With r²SCAN, we obtain for Pd9Ca2As3 in C2/c, #15 a states at the Fermi level of 0.49 per eV per atom. Calculations on Ti3ScSr4O12 in Im-3m, #229 with r²SCAN yield a states at the Fermi level of 0.28 per eV per atom.